| Compound | Symmetry | System | Theory | Remark | Theoretical band gap [eV] |
|---|---|---|---|---|---|
| PbHgSe2 | Pnma | - | WC | - | 0.6 |
| Sn2TiTe2Se4 | C2/m | - | HSE | - | 0.0 |
| TaTi2O6 | P-31m | P-31m order with 33% unlike pairs | r²SCAN | - | 0.0 |
| MnCoPd2Ge8 | I4mm | - | PBEsol+DMFT | not the ground state | 0.0 |